Relaxed structures from a DFT study of interstitial O near the interface of amorphous HfO2 on amorphous InGa3Zn2O8

They can include metastable forms and reference structures, such as a clean host or a free molecule. Learned potentials proposed many of the starting structures, and made any amorphous part.

A periodic cell (Ga30Hf40In10O161Zn20), relaxed in r2SCAN:
261
Lattice="11 0 0 0 11 0 0 0 25.96" pbc="T T T"
Zn 7.16 5.704 0.024
O 6.328 8.302 0.041
Ga 0.887 4.825 0.207
O 8.032 3.923 0.348
O 0.619 1.333 0.362
Ga 1.811 9.34 0.558
O 4.289 10.986 0.642
O 4.562 5.702 0.745
O 0.543 8.038 0.784
O 3.465 8.449 0.896
Zn 4.782 1.889 0.987
O 10.32 5.828 0.968
In 9.653 2.575 1.127
O 7.689 9.928 1.38
Zn 7.28 0.863 1.713
O 1.863 5.516 1.679
In 9.789 9.841 1.829
O 7.142 5.961 1.934
Zn 7.078 8.026 1.905
O 1.016 10.367 1.925
Ga 1.377 1.314 2.101
Ga 4.477 9.787 2.091
O 3.144 2.038 2.155
O 6.197 2.613 2.219
Zn 5.728 4.563 2.16
O 0.569 3.062 2.337
Ga 0.521 6.784 2.263
O 9.318 0.921 2.444
O 9.085 7.794 2.386
In 3.478 6.758 2.48
Zn 2.607 3.843 2.712
Ga 8.892 5.676 2.656
O 8.999 3.792 2.814
O 5.189 8.107 2.894
O 5.758 0.063 2.969
O 1.724 7.895 3.122
O 4.214 4.895 3.404
O 3.326 10.209 3.467
O 10.632 5.85 3.595
Zn 4.049 1.051 3.686
Zn 7.556 2.86 3.686
Ga 1.504 9.691 3.73
Ga 0.076 4.067 3.854
O 1.168 0.786 4.045
O 10.295 9.704 3.99
O 8.259 6.105 4.442
In 10.08 0.829 4.502
In 9.092 8.016 4.541
Ga 6.734 10.674 4.455
O 1.847 4.227 4.563
Ga 5.443 7.907 4.733
O 7.101 8.909 4.67
O 8.005 1.007 4.928
O 3.421 6.877 4.895
O 10.285 2.938 5.077
O 6.589 3.606 5.128
Ga 3.398 5.03 5.177
O 3.692 1.998 5.263
Ga 7.206 5.226 5.601
O 1.608 9.327 5.586
O 5.869 6.459 5.733
O 5.863 0.253 5.968
In 1.892 1.313 5.999
Ga 2.733 8.024 6.125
Zn 5.055 2.935 6.184
O 4.551 8.712 6.331
O 9.746 7.959 6.508
O 10.82 0.361 6.564
Zn 0.035 9.362 6.715
Ga 7.438 1.123 6.766
Ga 10.452 3.427 6.826
O 4.037 4.536 6.859
Ga 4.721 10.405 7.101
O 1.066 2.69 7.339
O 7.921 5.221 7.327
O 10.527 5.179 7.297
O 3.016 0.052 7.382
Zn 5.636 7.264 7.426
O 6.305 2.337 7.578
O 9.087 2.345 7.582
Ga 9.118 6.643 7.633
O 2.024 7.454 7.723
O 8.311 10.783 7.779
Ga 9.923 0.666 8.209
O 7.393 7.676 8.225
Zn 0.926 5.899 8.287
O 5.769 10.424 8.598
In 7.682 3.616 8.69
O 0.399 9.848 8.678
Ga 4.193 4.673 8.789
Ga 7.439 9.445 8.848
O 4.54 6.671 8.893
Ga 2.203 10.364 8.894
Zn 1.78 2.664 9.04
Zn 5.464 1.534 9.181
O 3.777 2.868 9.163
O 10.204 6.921 9.225
Ga 2.85 7.409 9.453
O 5.996 4.63 9.601
O 2.371 5.472 9.601
O 3.465 9.197 9.565
O 1.962 0.788 9.989
O 9.916 1.027 10.045
Ga 10.719 8.709 10.018
O 7.178 2.05 10.088
O 8.941 9.356 10.124
In 6.326 6.653 10.182
O 8.866 4.17 10.455
O 6.421 8.848 10.478
O 1.346 7.852 10.603
Ga 9.558 5.882 10.684
Ga 4.86 9.896 10.681
O 4.857 0.715 10.799
O 1.132 3.156 10.772
Ga 8.309 0.93 11.011
Zn 0.495 0.456 11.146
In 3.331 2.007 11.219
O 8.149 6.873 11.178
Ga 1.849 4.82 11.416
Zn 7.224 3.47 11.554
O 3.546 4.037 11.695
O 10.98 5.341 11.691
Ga 7.95 8.814 11.679
O 5.085 6.698 11.867
O 0.084 9.613 11.852
In 10.271 3.148 12.011
O 7.687 10.684 12.21
O 4.504 9.369 12.389
O 8.353 2.101 12.502
Ga 4.746 5.075 12.521
Ga 1.144 8.052 12.493
O 10.983 1.296 12.826
O 2.113 6.333 12.819
O 2.82 0.946 12.934
O 6.246 4.135 12.979
Zn 5.694 8.07 13.193
O 1.287 3.736 13.337
O 10.594 7.423 13.407
O 7.596 8.252 13.373
Zn 10.371 10.409 13.465
Zn 3.457 10.225 13.64
O 9.707 4.202 13.801
Hf 0.247 5.53 13.87
Hf 7.417 0.802 14.08
Hf 1.565 1.955 14.094
O 2.111 8.624 14.06
O 4.301 5.244 14.37
Zn 8.931 7.476 14.523
O 5.734 2.023 14.689
Hf 3.182 6.924 14.703
O 8.921 10.669 14.729
Hf 5.734 4.013 15.04
O 4.921 7.945 14.969
O 0.528 10.777 15.048
O 8.475 2.133 15.329
O 6.123 10.607 15.264
O 1.664 5.671 15.361
O 3.043 2.454 15.487
O 3.303 10.574 15.537
O 7.323 5.059 15.597
O 10.073 5.953 15.613
O 0.414 2.176 15.758
Hf 9.132 4.089 15.797
Hf 9.944 0.84 16.101
Hf 4.603 0.989 16.094
O 7.958 7.896 16.14
Hf 1.564 9.451 16.148
Hf 6.167 8.854 16.423
O 2.708 7.663 16.599
O 0 8.1 16.703
O 5.408 3.92 17.029
O 10.962 4.11 17.043
Hf 1.834 2.983 17.143
Hf 0.693 6.2 17.079
O 5.486 7.152 17.539
O 10.116 10.367 17.489
O 5.933 1.169 17.602
O 8.443 4.249 17.712
Hf 9.136 8.481 17.729
Hf 6.85 5.596 17.805
O 9.517 1.81 17.878
O 3.492 1.856 17.877
O 4.946 9.67 17.943
O 7.493 9.685 17.904
O 2.134 10.086 17.893
O 2.192 4.815 18.011
Hf 3.695 8.046 18.429
O 1.046 1.78 18.557
O 8.246 6.829 18.661
Hf 5.268 2.811 18.793
Hf 10.064 3.626 18.886
O 10.762 5.748 18.902
O 1.664 7.488 18.977
Hf 6.399 10.914 19.219
Hf 10.049 0.384 19.25
Hf 2.661 0.485 19.301
O 6.095 4.726 19.432
O 10.144 8.431 19.539
O 6.92 2.057 19.75
O 3.851 6.435 19.685
Hf 1.784 5.596 19.923
O 4.615 0.906 19.98
O 3.24 9.387 20.085
O 8.348 10.775 20.13
O 0.76 10.774 20.18
O 0.726 3.879 20.322
O 8.864 4.516 20.251
O 9.849 2.06 20.435
O 4.18 3.421 20.427
Hf 9.472 6.501 20.427
Hf 0.987 8.751 20.5
O 6.128 9.726 20.955
O 2.35 1.583 21.115
Hf 7.604 3.246 21.227
Hf 4.748 5.298 21.189
O 0.429 6.783 21.259
O 8.032 7.659 21.297
Hf 0.544 2.25 21.509
O 2.665 5.563 21.75
Hf 8.086 9.597 21.82
Hf 4.359 9.011 21.859
O 10.234 9.468 21.943
Hf 4.185 1.977 21.984
O 6.648 4.868 21.985
O 5.306 7.146 22.042
O 2.284 8.425 22.156
O 6.217 2.047 22.415
O 9.185 5.736 22.441
O 4.169 10.923 22.501
O 8.704 2.827 22.857
O 4.265 3.939 22.904
Hf 7.27 6.619 22.952
O 0.5 3.47 23.088
Hf 1.656 6.744 23.08
O 0.399 0.923 23.232
O 7.299 8.621 23.543
O 8.617 10.783 23.498
Hf 10.631 10.136 23.748
Hf 9.743 4.367 23.793
O 0.303 8.179 23.945
O 3.149 1.685 23.997
O 4.288 8.883 24.013
Hf 7.069 1.965 24.291
O 3.142 6.317 24.398
O 0.354 5.77 24.504
O 5.843 5.913 24.498
Hf 3.884 10.823 24.54
O 6.022 0.17 24.6
Hf 1.262 2.167 24.665
O 8.525 6.371 24.747
Hf 4.196 4.42 24.797
O 8.05 3.713 24.876
O 1.898 10.258 24.944
Hf 7.495 9.907 25.199
O 5.448 2.869 25.327
Hf 10.201 7.311 25.389
Hf 4.637 7.423 25.358
O 10.669 3.497 25.494
O 2.351 3.801 25.471
O 9.578 9.364 25.507
O 8.128 1.124 25.849

A periodic cell (Ga30Hf40In10O161Zn20, charge +2, net moment 2 μB), relaxed in r2SCAN:
261
Lattice="11 0 0 0 11 0 0 0 25.96" pbc="T T T"
O 6.211 8.417 0.033
Ga 0.89 4.835 0.164
O 0.638 1.313 0.387
Ga 1.804 9.389 0.534
O 4.22 10.951 0.637
Zn 4.526 1.862 0.749
O 4.479 5.819 0.803
O 10.287 5.857 0.927
O 0.412 8.174 0.862
O 3.402 8.455 0.917
In 9.78 2.418 1.105
O 7.807 9.827 1.284
Zn 7.446 0.631 1.701
O 1.805 5.523 1.671
O 7.216 5.867 1.683
Zn 7.096 7.961 1.763
In 9.895 9.722 1.795
O 1.117 10.383 1.969
Ga 1.409 1.284 2.136
O 5.748 2.919 2.143
Ga 4.501 9.751 2.067
O 3.16 2.016 2.169
Zn 5.628 4.978 2.228
Ga 0.48 6.791 2.246
O 0.631 3.022 2.393
O 9.031 7.727 2.38
O 9.425 0.794 2.479
O 6.918 2.408 2.452
Ga 8.925 5.667 2.531
In 3.394 6.811 2.513
O 9.073 3.786 2.591
Zn 2.599 3.835 2.718
O 5.803 0.058 2.919
O 5.226 8.059 2.868
O 1.675 7.87 3.152
O 4.139 4.924 3.441
O 3.401 10.129 3.512
O 10.609 5.845 3.591
Zn 4.038 0.985 3.684
Ga 0.115 4.082 3.849
Ga 1.548 9.657 3.756
O 10.358 9.577 3.973
O 1.207 0.761 4.093
Zn 8.183 2.967 4.118
O 8.163 6.033 4.306
Ga 6.758 10.691 4.444
In 10.136 0.657 4.527
In 9.075 7.926 4.518
O 1.828 4.192 4.617
Ga 5.471 7.946 4.719
O 7.124 8.923 4.672
O 3.381 6.882 4.921
O 8.079 0.964 4.969
O 10.111 2.991 5.011
O 6.666 3.574 5.095
O 3.731 1.975 5.242
Ga 3.357 5.047 5.22
Ga 7.169 5.236 5.585
O 1.638 9.348 5.62
O 5.853 6.474 5.71
O 5.893 0.246 5.969
In 1.947 1.28 6.02
Zn 5.103 2.921 6.137
Ga 2.749 8.035 6.162
O 4.573 8.714 6.338
O 9.733 7.907 6.483
O 10.829 0.321 6.572
Zn 0.038 9.297 6.715
Ga 7.461 1.093 6.798
Ga 10.425 3.4 6.803
O 4.074 4.511 6.849
Ga 4.746 10.403 7.105
O 1.05 2.673 7.292
O 10.518 5.146 7.292
O 7.915 5.201 7.294
O 3.047 0.048 7.406
Zn 5.626 7.246 7.421
O 6.302 2.317 7.581
O 9.078 2.307 7.571
Ga 9.11 6.615 7.638
O 2.01 7.449 7.737
O 8.316 10.741 7.79
Ga 9.934 0.613 8.218
O 7.388 7.645 8.223
Zn 0.915 5.876 8.283
O 5.767 10.426 8.63
In 7.685 3.607 8.682
O 0.391 9.822 8.671
Ga 4.188 4.654 8.786
Ga 7.454 9.409 8.85
O 4.536 6.655 8.891
Ga 2.197 10.339 8.894
Zn 1.752 2.641 9.011
O 3.77 2.837 9.15
Zn 5.439 1.572 9.188
O 10.196 6.89 9.224
Ga 2.845 7.383 9.459
O 5.993 4.613 9.591
O 2.369 5.444 9.581
O 3.459 9.178 9.573
O 1.939 0.773 9.967
O 9.905 1.008 10.041
Ga 10.725 8.679 10.019
O 7.156 2.03 10.084
O 8.95 9.32 10.111
In 6.321 6.632 10.18
O 8.851 4.15 10.443
O 6.43 8.823 10.47
O 1.344 7.821 10.604
Ga 4.888 9.899 10.608
Ga 9.552 5.858 10.691
O 4.834 0.724 10.791
O 1.159 3.132 10.76
Ga 8.303 0.916 11.011
Zn 0.485 0.422 11.142
In 3.274 2.01 11.227
O 8.141 6.854 11.191
Ga 1.848 4.808 11.41
Zn 7.216 3.467 11.555
O 3.557 4.045 11.666
O 10.975 5.299 11.684
Ga 7.969 8.8 11.667
O 0.067 9.583 11.848
O 5.056 6.726 11.86
In 10.273 3.127 12.022
O 7.706 10.654 12.206
O 4.586 9.454 12.379
O 8.329 2.09 12.492
Ga 4.728 5.089 12.53
Ga 1.125 8.025 12.495
O 10.961 1.272 12.807
O 2.104 6.306 12.815
O 2.793 0.91 12.919
O 6.242 4.165 12.961
Zn 5.688 8.073 13.161
O 1.279 3.69 13.331
O 10.578 7.383 13.397
O 7.588 8.221 13.365
Zn 10.355 10.398 13.46
Zn 3.442 10.208 13.634
O 9.7 4.176 13.807
Hf 0.248 5.492 13.874
O 2.119 8.618 14.026
Hf 7.4 0.797 14.087
Hf 1.54 1.905 14.113
O 4.3 5.245 14.372
Zn 8.944 7.44 14.551
O 5.713 2.022 14.684
Hf 3.171 6.917 14.707
O 8.909 10.652 14.727
O 4.917 7.955 14.925
Hf 5.746 4.013 15.034
O 0.535 10.801 15.031
O 6.11 10.605 15.247
O 8.447 2.115 15.33
O 1.659 5.659 15.363
O 3.009 2.416 15.492
O 3.291 10.562 15.526
O 7.338 5.049 15.588
O 10.072 5.929 15.611
O 0.366 2.196 15.754
Hf 9.138 4.06 15.813
Hf 9.926 0.832 16.1
Hf 4.59 0.981 16.1
O 7.948 7.867 16.142
Hf 1.549 9.458 16.155
Hf 6.163 8.855 16.411
O 2.698 7.679 16.582
O 10.985 8.093 16.684
O 5.4 3.934 17.011
O 10.957 4.111 17.064
Hf 0.681 6.194 17.08
Hf 1.819 2.978 17.15
O 5.469 7.175 17.514
O 10.138 10.367 17.488
O 5.947 1.198 17.59
O 8.435 4.258 17.723
Hf 9.134 8.481 17.731
Hf 6.852 5.622 17.783
O 9.51 1.82 17.873
O 3.492 1.86 17.883
O 4.94 9.705 17.905
O 7.496 9.696 17.867
O 2.136 10.083 17.892
O 2.187 4.812 18.009
Hf 3.683 8.071 18.416
O 1.037 1.768 18.564
O 8.234 6.838 18.676
Hf 5.28 2.831 18.779
Hf 10.048 3.634 18.901
O 10.748 5.75 18.907
O 1.652 7.493 18.967
Hf 10.071 0.406 19.241
Hf 6.405 10.923 19.188
Hf 2.675 0.483 19.309
O 6.067 4.766 19.401
O 10.133 8.419 19.533
O 3.844 6.457 19.663
O 6.916 2.085 19.785
Hf 1.782 5.602 19.912
O 4.633 0.914 19.98
O 3.258 9.406 20.072
O 8.355 10.787 20.096
O 0.771 10.776 20.183
O 0.73 3.883 20.322
O 8.858 4.516 20.284
O 4.191 3.418 20.416
Hf 9.462 6.487 20.442
O 9.85 2.067 20.454
Hf 0.967 8.754 20.49
O 6.132 9.707 20.884
O 2.373 1.573 21.133
Hf 4.755 5.303 21.137
Hf 7.623 3.22 21.277
O 0.408 6.769 21.265
O 8.049 7.655 21.323
Hf 0.566 2.258 21.508
O 2.673 5.566 21.73
Hf 4.374 9.004 21.833
Hf 8.082 9.611 21.773
O 10.247 9.438 21.913
Hf 4.229 1.973 21.964
O 6.641 4.87 21.977
O 5.294 7.141 22.011
O 2.288 8.411 22.118
O 6.238 2.108 22.511
O 9.134 5.704 22.524
O 4.249 10.926 22.5
O 8.723 2.748 22.926
O 4.242 3.929 22.884
Hf 7.221 6.649 22.941
Hf 1.639 6.741 23.049
O 0.512 3.439 23.118
O 0.42 0.917 23.221
O 7.113 8.702 23.442
O 8.63 10.751 23.453
Hf 10.654 10.127 23.705
Hf 9.7 4.303 23.827
O 3.196 1.681 24.038
O 0.364 8.19 23.956
O 4.237 8.87 23.991
Hf 7.134 2.159 24.392
O 3.091 6.306 24.411
O 0.311 5.766 24.493
O 5.77 5.932 24.498
Hf 3.925 10.802 24.513
O 6.085 0.283 24.725
Hf 1.286 2.132 24.658
Hf 4.147 4.462 24.735
O 8.403 6.716 24.77
O 1.905 10.3 24.923
O 8.04 3.931 25.007
Hf 7.492 9.871 25.082
Hf 10.189 7.338 25.349
O 5.447 2.989 25.41
Hf 4.592 7.432 25.372
O 9.593 9.406 25.423
O 10.691 3.48 25.525
O 2.356 3.782 25.487
Zn 7.23 5.467 25.78
O 8.226 1.314 25.937

A periodic cell (Ga30Hf40In10O161Zn20), relaxed in r2SCAN:
261
Lattice="11 0 0 0 11 0 0 0 25.96" pbc="T T T"
O 6.274 8.393 0.015
Ga 0.886 4.826 0.204
O 0.599 1.288 0.338
Ga 1.823 9.364 0.553
O 4.26 10.961 0.639
Zn 4.615 1.881 0.837
O 4.501 5.781 0.771
O 10.302 5.858 0.941
O 0.425 8.161 0.871
O 3.442 8.453 0.916
In 9.715 2.428 1.068
O 7.802 9.863 1.292
Zn 7.426 0.666 1.719
O 1.824 5.54 1.672
O 7.173 5.805 1.724
Zn 7.071 7.949 1.778
In 9.883 9.741 1.801
O 1.108 10.382 1.955
Ga 1.371 1.284 2.101
O 3.1 2.005 2.128
Ga 4.494 9.776 2.099
O 7.03 2.468 2.226
Zn 5.603 4.733 2.175
O 5.592 2.766 2.348
O 0.63 3.034 2.326
Ga 0.522 6.805 2.27
O 8.992 7.732 2.353
O 9.464 0.822 2.457
Ga 8.908 5.697 2.535
In 3.442 6.779 2.521
Zn 2.562 3.806 2.736
O 9.196 3.831 2.655
O 5.812 0.019 2.932
O 5.224 8.066 2.886
O 1.737 7.909 3.123
O 4.098 4.908 3.435
O 3.401 10.21 3.518
Zn 4.145 1.112 3.614
O 10.617 5.906 3.607
Ga 0.001 4.065 3.777
Ga 1.58 9.696 3.754
Zn 8.009 2.896 3.922
O 10.337 9.593 3.961
O 1.19 0.762 4.083
O 8.174 6.057 4.317
Ga 6.762 10.671 4.447
In 10.127 0.699 4.528
In 9.109 7.926 4.512
O 1.745 4.158 4.602
Ga 5.508 7.934 4.726
O 7.145 8.909 4.694
O 3.338 6.83 4.938
O 8.069 0.944 4.962
O 10.106 2.954 5.006
O 6.678 3.574 5.094
O 3.733 2.03 5.208
Ga 3.286 4.996 5.206
Ga 7.188 5.227 5.574
O 1.625 9.326 5.608
O 5.856 6.458 5.714
O 5.875 0.252 5.949
In 1.96 1.329 5.979
Zn 5.112 2.945 6.124
Ga 2.733 8.01 6.149
O 4.561 8.699 6.312
O 9.738 7.916 6.489
O 10.825 0.327 6.573
Zn 0.034 9.319 6.715
Ga 7.451 1.093 6.782
Ga 10.428 3.404 6.769
O 4.039 4.507 6.843
Ga 4.733 10.394 7.077
O 1.049 2.679 7.286
O 10.51 5.145 7.293
O 7.911 5.211 7.296
O 3.037 0.059 7.375
Zn 5.621 7.244 7.418
O 6.307 2.323 7.562
O 9.088 2.319 7.574
Ga 9.105 6.624 7.636
O 1.996 7.452 7.739
O 8.313 10.755 7.796
Ga 9.928 0.636 8.213
O 7.381 7.653 8.226
Zn 0.905 5.881 8.282
O 5.768 10.405 8.583
In 7.681 3.603 8.672
O 0.39 9.831 8.676
Ga 4.181 4.656 8.771
O 4.522 6.657 8.884
Ga 7.431 9.422 8.852
Ga 2.198 10.359 8.874
Zn 1.742 2.662 9.009
O 3.747 2.858 9.147
Zn 5.447 1.53 9.161
O 10.193 6.902 9.22
Ga 2.833 7.396 9.457
O 5.988 4.617 9.577
O 2.353 5.461 9.594
O 3.449 9.188 9.559
O 1.934 0.786 9.959
O 9.905 1.01 10.047
Ga 10.714 8.696 10.022
O 7.165 2.038 10.076
O 8.935 9.329 10.13
In 6.311 6.638 10.176
O 8.851 4.159 10.444
O 6.41 8.837 10.476
O 1.332 7.836 10.61
Ga 9.543 5.87 10.684
Ga 4.848 9.887 10.671
O 4.83 0.707 10.771
O 1.117 3.147 10.754
Ga 8.295 0.921 11.006
Zn 0.489 0.448 11.145
In 3.303 2.001 11.195
O 8.131 6.857 11.18
Ga 1.834 4.809 11.407
Zn 7.206 3.46 11.539
O 3.532 4.029 11.682
O 10.966 5.326 11.69
Ga 7.939 8.801 11.683
O 5.069 6.688 11.86
O 0.08 9.608 11.856
In 10.258 3.138 12.01
O 7.676 10.676 12.208
O 4.498 9.367 12.384
O 8.338 2.095 12.495
Ga 4.728 5.065 12.518
Ga 1.133 8.045 12.498
O 10.974 1.291 12.824
O 2.103 6.325 12.819
O 2.803 0.941 12.917
O 6.23 4.123 12.967
Zn 5.68 8.06 13.185
O 1.283 3.725 13.33
O 10.582 7.412 13.406
O 7.584 8.242 13.378
Zn 10.363 10.406 13.464
Zn 3.449 10.226 13.633
O 9.704 4.19 13.805
Hf 0.242 5.52 13.869
Hf 7.408 0.799 14.079
Hf 1.559 1.947 14.095
O 2.103 8.62 14.06
O 4.293 5.239 14.367
Zn 8.919 7.461 14.529
O 5.723 2.017 14.695
Hf 3.174 6.92 14.703
O 8.913 10.665 14.729
Hf 5.732 4.01 15.035
O 4.914 7.941 14.964
O 0.521 10.778 15.05
O 8.465 2.127 15.33
O 6.118 10.607 15.263
O 1.657 5.666 15.361
O 3.032 2.44 15.495
O 3.295 10.576 15.528
O 7.323 5.054 15.585
O 10.069 5.945 15.613
O 0.402 2.177 15.758
Hf 9.129 4.08 15.801
Hf 9.936 0.837 16.1
Hf 4.601 0.981 16.108
Hf 1.561 9.453 16.15
O 7.95 7.874 16.152
Hf 6.165 8.854 16.416
O 2.699 7.665 16.596
O 10.992 8.101 16.702
O 5.404 3.924 17.02
O 10.957 4.108 17.05
Hf 0.685 6.199 17.077
Hf 1.827 2.977 17.15
O 5.475 7.172 17.54
O 10.117 10.373 17.497
O 5.951 1.191 17.606
O 8.435 4.258 17.713
Hf 9.134 8.481 17.739
Hf 6.849 5.618 17.792
O 9.516 1.823 17.879
O 3.495 1.86 17.89
O 4.941 9.7 17.916
O 7.491 9.686 17.893
O 2.146 10.086 17.892
O 2.188 4.812 18.009
Hf 3.686 8.069 18.425
O 1.039 1.766 18.563
O 8.238 6.832 18.674
Hf 5.282 2.826 18.793
Hf 10.051 3.635 18.893
O 10.751 5.749 18.9
O 1.655 7.496 18.977
Hf 10.079 0.41 19.246
Hf 6.411 10.921 19.21
Hf 2.676 0.483 19.318
O 6.068 4.762 19.408
O 10.136 8.417 19.54
O 3.843 6.451 19.675
O 6.923 2.079 19.788
Hf 1.785 5.605 19.915
O 4.633 0.912 19.987
O 3.259 9.405 20.083
O 8.369 10.786 20.108
O 0.777 10.771 20.181
O 0.728 3.888 20.316
O 8.85 4.51 20.262
O 4.198 3.418 20.43
Hf 9.468 6.48 20.441
O 9.851 2.071 20.464
Hf 0.97 8.751 20.507
O 6.145 9.718 20.92
O 2.367 1.594 21.131
Hf 4.753 5.302 21.162
Hf 7.626 3.223 21.284
O 0.418 6.765 21.265
O 8.048 7.65 21.308
Hf 0.559 2.278 21.524
O 2.67 5.555 21.736
Hf 8.11 9.599 21.786
Hf 4.375 9.011 21.852
O 10.281 9.425 21.923
Hf 4.222 1.98 21.99
O 6.646 4.869 21.98
O 5.305 7.147 22.018
O 2.297 8.405 22.133
O 6.239 2.105 22.499
O 9.149 5.698 22.477
O 4.225 10.931 22.503
O 8.706 2.797 22.947
O 4.25 3.941 22.9
Hf 7.244 6.644 22.945
O 0.474 3.459 23.124
Hf 1.647 6.731 23.068
O 0.437 0.915 23.216
O 8.667 10.744 23.439
O 7.212 8.673 23.483
Hf 10.675 10.124 23.721
Hf 9.666 4.358 23.879
O 3.182 1.686 24.027
O 0.368 8.178 23.965
O 4.282 8.883 24
Hf 7.133 2.15 24.401
O 3.121 6.327 24.399
O 0.331 5.766 24.509
O 5.804 5.93 24.491
Hf 3.926 10.816 24.534
O 6.074 0.282 24.683
Hf 1.272 2.156 24.657
O 8.48 6.532 24.744
Hf 4.157 4.462 24.769
O 1.921 10.263 24.932
O 8.069 3.868 25.108
Hf 7.521 9.929 25.116
O 5.458 2.988 25.399
Hf 10.198 7.328 25.369
Hf 4.632 7.435 25.379
O 9.598 9.375 25.426
O 10.691 3.489 25.532
O 2.35 3.797 25.478
O 8.275 1.19 25.819
Zn 7.208 5.42 25.823
